{"formula": "PuF5", "sg": "I4/m", "xc": "r2SCAN+rVV10", "mean Bader basin volume (Pu) [Å³]": 14.6, "mean Bader basin volume (F) [Å³]": 14.7}